## amorphous InGaZnO4 of low density (4.75 g/cm³), H on metal at an O vacancy holding one H (charge -1; with two electrons trapped on metals)
DFT (r2SCAN) results
remark: such values missed their lab check, which had only other elements; a learned potential made the glass; some sites may ionize in a larger cell; some sites aren't minima in HSE06; some sites include a lasting rearrangement of the glass; most sites are probably less stable than at charge +1
size of the quadrupole coupling C_Q of ²H (mean over the 4 sites where it's bonded to 1 In and 1 Ga): 0.078 MHz
size of the quadrupole coupling C_Q of ²H (mean over the 3 sites where it's bonded to 1 In and 1 Zn): 0.063 MHz

## amorphous multicomponent oxide with In, Ga and Zn cations in a mole ratio of 2:1:1, H on metal at an O vacancy holding one H (charge -1; with two electrons trapped on metals)
LAK on r2SCAN geometries results
remark: such values missed their lab check, which had only other elements; a learned potential made the glass; most sites may ionize in a larger cell; some sites aren't minima in HSE06; some sites include a lasting rearrangement of the glass; most sites are probably less stable than at charge +1
²H C_Q magnitude (mean of 17 sites): 0.061 MHz
magnitude of the ²H NQCC C_Q, lowest of 17 sites: 0.032 MHz
unsigned quadrupolar coupling C_Q of the ²H nucleus, greatest value among 17 sites: 0.096 MHz
standard deviation (1σ) of the magnitude of the ²H quadrupolar coupling constant C_Q over 17 sites: 0.019 MHz
size of the quadrupole coupling C_Q of ²H (mean over the 4 sites where it's bonded to 1 In and 1 Ga): 0.066 MHz
size of the quadrupole coupling C_Q of ²H (mean over the 5 sites where it's bonded to 1 In and 1 Zn): 0.062 MHz

## amorphous multicomponent oxide with In, Ga and Zn cations in a mole ratio of 2:1:3, H on metal at an O vacancy holding one H (charge +1)
DFT (r2SCAN) results
remark: such values missed their lab check, which had only other elements; a learned potential made the glass
²H C_Q magnitude (mean of 6 sites): 0.052 MHz
magnitude of the ²H NQCC C_Q, lowest of 6 sites: 0.036 MHz
unsigned quadrupolar coupling C_Q of the ²H nucleus, greatest value among 6 sites: 0.066 MHz
standard deviation (1σ) of the magnitude of the ²H quadrupolar coupling constant C_Q over 6 sites: 0.012 MHz